{"formula": "orthorhombic ordered Cd0.6Hg0.4Se", "sg": "#44", "xc": "DFT (r2SCAN)", "energy of formation [eV per atom]": -0.5}